Calculated properties

r2SCAN gives MnAu8Cu2 in C2/m, No. 12 (-1.5% (100) biaxial strain) a net spin moment of 0.40 μB per atom.
r2SCAN predicts that Hf2Pt2Co2ZnGa in P-4m2, No. 115 (under 6 GPa pressure) (remark: doubtful: it relaxed to a cell whose proportions differ from the given one's by over 8%) has a net spin moment of 0.38 μB per atom.
rSCAN predicts that FeZr2Ga2 in P4/mbm has a net spin moment of 0.32 μB per atom.
AK13 gives Cu2MnSiSe4 in I-42m a net spin moment of 0.62 μB per atom.
PBEsol gives Fe3Pt5CoNi in Pm a net spin moment of 1.32 μB per atom.
r2SCAN predicts that RbPrTe2 in R-3m has a net spin moment of 0.50 μB per atom.
rev-vdW-DF2+SOC predicts that 1T-vanadium(IV) telluride ([0001] axis strained uniaxially by -0.5%) has a net spin moment of 0.26 μB per atom.
LDA gives Co7Al in Fm-3m, No. 225 a net spin moment of 1.15 μB per atom.
WC predicts that Mg4CoPd2Ag in R-3m, No. 166 (remark: not the ground state) has a net spin moment of 0.10 μB per atom.
mBEEF predicts that Co9AgCu2 in P-1, No. 2 has a net spin moment of 1.37 μB per atom.
mBEEF gives Nb3VAs4Te4 in C2, No. 5 a net spin moment of 0.18 μB per atom.
r2SCAN gives FeCo2Ir2ZnGa2 in P4mm a net spin moment of 0.65 μB per atom.
r2SCAN gives Ru2Co2Ni5 in C2/m a net spin moment of 0.92 μB per atom.
r²SCAN+rVV10 gives VMo2Se2Te4 in P3m1, No. 156 a net spin moment of 0.12 μB per atom.
r2SCAN predicts that Hf2FeN in R-3m has a net spin moment of 0.33 μB per atom.
optB86b-vdW gives Sn2VMo2S10 in P-3m1, No. 164 a net spin moment of 0.07 μB per atom.
SCAN+rVV10 gives Co2Se in Cmcm, No. 63 a net spin moment of 0.96 μB per atom.
BEEF-vdW predicts that FeIr3 in Pm-3m, No. 221 (+0.75% (111) biaxial strain) has a net spin moment of 0.00 μB per atom.
r2SCAN gives B19 TiAu martensite (under 5 GPa pressure) (remark: doubtful) a net spin moment of 0.54 μB per atom.
PBEsol gives MnHg3Se4 in P-43m (spins alternating (111) planes) a net spin moment of 0.00 μB per atom.
LDA (VWN) gives NdSBr in P4/nmm, No. 129 a net spin moment of 1.00 μB per atom.
HSE06 gives Li2MnCl4 in I-4, No. 82 (all spins aligned parallel) a net spin moment of 0.71 μB per atom.
v2-sregTM predicts that ZrCo5NiGe6 in Cmm2 has a net spin moment of 0.04 μB per atom.
PBEsol predicts that TaW6Co in P4/mmm, No. 123 (cell parameters taken from TaW6Mo) has a net spin moment of 0.21 μB per atom.